DFT results

Pt2AuIn [P4/mmm] by HSE → bulk modulus B0 189 GPa
PdPtNi2Te8 [C2/m] by rVV10 → bulk modulus B0 54 GPa
Ta2WReP4 [P-6m2] by SevenNet-l3i5 (machine-learned potential) → bulk modulus B0 236 GPa
Ba2Mg3Zn [R-3m] by HSE → bulk modulus B0 23 GPa
Ti3RuZn4 [P4/mmm] by GGA-PBEsol → bulk modulus B0 128 GPa
Ga4AlP4As [I-4m2] by GGA-PBEsol → bulk modulus B0 82 GPa
Au3NbSe3Te [R3m] by PET-OMAD-S (machine-learned potential) → bulk modulus B0 29 GPa
LaNiRuGe2 [I-4m2] by HSE → bulk modulus B0 123 GPa
LaPdAs [F-43m] by AM05 → bulk modulus B0 93 GPa
InB3N4 [P-4m2] by GFN1-xTB (tight binding) → bulk modulus B0 246 GPa
AgSc4Zr [P4/mmm] by MACE-MPA-0 (machine-learned potential) → bulk modulus B0 52 GPa
HgZn3Se3Te [R3m] by Stillinger-Weber (force field) → bulk modulus B0 66 GPa
Zr2V3Ir [R-3m] by GGA-PBEsol → bulk modulus B0 191 GPa
TiNb2Mn3 [P4/mmm] by GGA-PBEsol → bulk modulus B0 222 GPa
RbAgS [P63/mmc] by PET-OMAD-S (machine-learned potential) → bulk modulus B0 36 GPa
Ga4AlAs2Sb3 [Imm2] by GGA-PBEsol → bulk modulus B0 58 GPa
CsInS2 [I-4m2] by SG4 → bulk modulus B0 33 GPa
Y3InO [Pm-3m] by r²SCAN → bulk modulus B0 87 GPa
W3HfSe4Te4 [Pmm2] by rVV10 → bulk modulus B0 42 GPa
Mn2FeIn [P4/mmm] by MACE-MPA-0 (machine-learned potential) (remark: doubtful: it relaxed to a cell whose proportions differ from the given one's by over 8%) → bulk modulus B0 107 GPa
RbNa2SbO4 [I-42m] by GGA-PBEsol → bulk modulus B0 39 GPa
CaYPt2 [P4/mmm] by HSE → bulk modulus B0 80 GPa
YRuSi [P4/nmm] by GGA-PBEsol → bulk modulus B0 113 GPa
RuCo2NiSi8 [P4/mmm] by PET-OMat-S (machine-learned potential) → bulk modulus B0 162 GPa
NbTe2Br2 [P-1] by SevenNet-l3i5+D3(BJ) (machine-learned potential) (remark: doubtful: it relaxed to a cell whose proportions differ from the given one's by over 8%) → bulk modulus B0 28 GPa
CoAuSn4 [P4/mmm] by GGA-PBEsol → bulk modulus B0 89 GPa
Rh3CoGa2 [P-3m1] by PET-OMat-S (machine-learned potential) → bulk modulus B0 184 GPa
Cs2SrMgBr6 [Fm-3m] by AM05+U → bulk modulus B0 21 GPa
Cs2GaScO4 [P2/m] by MACE-MPA-0 (machine-learned potential) → bulk modulus B0 93 GPa
Ru3AuAl4 [Pmmm] by PET-MAD-S 1.6 (machine-learned potential) → bulk modulus B0 190 GPa
HfZr2Ru3 [P4/mmm] by HSE → bulk modulus B0 203 GPa
MoTiSe2Te2 [P2/m] by rVV10 → bulk modulus B0 38 GPa